Computed values

PBEsol gives the neutral Pt vacancy (V_{Pt}) (site 4 of 4) in Mg2Pt9Ga [P4/mmm, tetragonal] (vs. pure elements, 24 atoms/cell) an E_f of 1.40 eV.

MACE-MPA-0 (machine-learned potential) predicts that a neutral Se-on-Mg antisite (site 1 of 3) in Mg3S2Se [Cc] (48-atom cell, from the pure elements) has an E_f of 4.49 eV.

SevenNet-0 (machine-learned potential) gives the neutral Ga vacancy (V_{Ga}) in ZrCuGa [Imm2, orthorhombic] (vs. pure elements, 24 atoms/cell) an E_f of 2.20 eV.

SevenNet-l3i5 (machine-learned potential) predicts that a neutral W-on-Zr antisite defect (W_{Zr}) in BaZrWN4 [P2_1/m, monoclinic] (vs. pure elements, 28 atoms/cell) has an E_f of 3.61 eV.

PBEsol gives a neutral Br vacancy (site 2 of 4) in a sheet of Nb3Br8 (33-atom cell, Br-rich) an E_f of 3.60 eV.

PBEsol predicts that the neutral Ca vacancy (V_{Ca}) in ordered Cs0.5Rb0.5CaBi [P4mm, tetragonal] (vs. pure elements, 24 atoms/cell) has an E_f of 3.42 eV.

SevenNet-l3i5+D3(BJ) (machine-learned potential) gives a neutral Zr-on-Hf antisite (next to 6 Se) in Hf2Zr2S3Se5 [P1] (24-atom cell, from the pure elements) an E_f of 0.08 eV.

LDA predicts that a neutral Sn self-interstitial (Sn_{i}) in CaSnO3 [P2_1/c, monoclinic] (vs. pure elements, 40 atoms/cell) (remark: doubtful: it includes the strain energy of another functional's geometry) has an E_f of 4.47 eV.

r2SCAN predicts that a neutral C vacancy (2-fold site) in PbC4O4 [I41/amd] (36-atom cell, from the pure elements) has an E_f of 1.72 eV.

r²SCAN+D3(BJ) predicts that a neutral Y-on-La antisite (site 2 of 3) in La3YO6 [P-6m2] (30-atom cell, from the pure elements) (remark: doubtful: it includes the strain energy of another functional's geometry) has an E_f of -0.09 eV.

optPBE-vdW predicts that neutral interstitial O (O_{i}) in VCr2AlB4 [Pmmm, orthorhombic] (vs. pure elements, 32 atoms/cell) (remark: doubtful: it includes the strain energy of another functional's geometry) has an E_f of -1.49 eV.

MACE-MPA-0 (machine-learned potential) predicts that a neutral Y-on-Au antisite in Y2AuZn5 [P21/m] (32-atom cell, from the pure elements) has an E_f of 2.32 eV.

OFR2 gives a neutral Ga vacancy (5-fold site) in BaAu2Ga2 [P4/nmm] (40-atom cell, from the pure elements) (remark: doubtful: it includes the strain energy of another functional's geometry) an E_f of 1.01 eV.

PET-OMat-S (machine-learned potential) gives a neutral N interstitial in NbRh5Si [P4/mmm] (28-atom cell, from the pure elements) an E_f of 0.37 eV.

PET-OMAD-S (machine-learned potential) predicts that the neutral N vacancy (V_{N}) (site 1 of 2) in Y3Zr2N4 [P-3m1, trigonal] (vs. pure elements, 36 atoms/cell) has an E_f of 4.00 eV.

SevenNet-l3i5+D3(BJ) (machine-learned potential) gives a neutral Cd-on-Zn antisite (site 3 of 5) in Cd3Zn5S5Se3 [Cm] (32-atom cell, from the pure elements) an E_f of 0.35 eV.

PBEsol gives the neutral Ru vacancy (V_{Ru}) (8-fold site) in Nb2Ru3Al [P4/mmm, tetragonal] (vs. pure elements, 24 atoms/cell) an E_f of 1.28 eV.

LDA gives the neutral In vacancy (V_{In}) (site 1 of 2) in ordered In0.4Ga0.6P0.8Sb0.2 [P1, triclinic] (vs. pure elements, 30 atoms/cell) (remark: doubtful: it includes the strain energy of another functional's geometry) an E_f of 3.78 eV.

optB88-vdW gives the neutral Nb vacancy (V_{Nb}) (site 3 of 5) in Nb12Al3Sn [Pmmm, orthorhombic] (vs. pure elements, 32 atoms/cell) (remark: doubtful: it includes the strain energy of another functional's geometry) an E_f of 2.17 eV.

SevenNet-l3i5 (machine-learned potential) predicts that a neutral Co-on-Ir antisite defect (Co_{Ir}) in TiIrCo6 [P4/mmm, tetragonal] (vs. pure elements, 32 atoms/cell) has an E_f of -0.22 eV.

r2SCAN predicts that a neutral C-on-Si antisite defect (C_{Si}) (4-fold site) in Si8C7Ge [F-43m, cubic] (vs. pure elements, 64 atoms/cell) has an E_f of 5.32 eV.

r2SCAN predicts that a neutral As-on-Ga antisite defect (As_{Ga}) (site 1 of 2) in In4Ga2PAs5 [Pm, monoclinic] (vs. pure elements, 24 atoms/cell) has an E_f of 2.14 eV.

HSE06 predicts that a neutral Ga-on-Sb antisite defect (Ga_{Sb}) (site 1 of 2) in Ga7As5Sb2 [P1, triclinic] (vs. pure elements, 28 atoms/cell) (remark: doubtful: it includes the strain energy of another functional's geometry) has an E_f of 1.80 eV.

AM05 gives a neutral Mo-on-Nb antisite in Nb2V5Mo5 [C2/m] (36-atom cell, from the pure elements) (remark: doubtful: it includes the strain energy of another functional's geometry) an E_f of -0.19 eV.

WC predicts that the neutral O vacancy (V_{O}) (4-fold site) in Sc6NbO12 [R-3, rhombohedral] (vs. pure elements, 38 atoms/cell) (remark: doubtful: it includes the strain energy of another functional's geometry) has an E_f of -0.14 eV.

r2SCAN predicts that the neutral Br vacancy (V_{Br}) in a sheet of ZnBr2 (Zn-rich environment, 36 atoms per supercell) has an E_f of 2.73 eV.

HSE06 predicts that a neutral Al vacancy in SrYAl4 [F-43m] (24-atom cell, from the pure elements) (remark: doubtful: it includes the strain energy of another functional's geometry) has an E_f of 1.73 eV.

r2SCAN predicts that the neutral Ru vacancy (V_{Ru}) in RuCo2NiAl4 [P4/mmm, tetragonal] (vs. pure elements, 32 atoms/cell) has an E_f of 2.23 eV.

MS1 gives the neutral Se vacancy (V_{Se}) (site 1 of 3) in ordered Hf0.8Zr0.2Se2 [C2/m, monoclinic] (vs. pure elements, 45 atoms/cell) (remark: doubtful: it includes the strain energy of another functional's geometry) an E_f of 2.88 eV.

PBEsol gives the neutral Cd vacancy (V_{Cd}) (site 1 of 3) in ordered CdSe0.6Te0.4 [I-4m2, tetragonal] (vs. pure elements, 30 atoms/cell) an E_f of 2.50 eV.

PBEsol predicts that neutral interstitial N (N_{i}) in NbMoPt14 [P4/mmm, tetragonal] (vs. pure elements, 32 atoms/cell) has an E_f of 2.33 eV.

PBEsol gives a neutral Ti-on-Mo antisite defect (Ti_{Mo}) (site 2 of 3) in TiMo7 [R-3m, rhombohedral] (Ti-rich environment, 32 atoms per supercell) an E_f of -0.41 eV.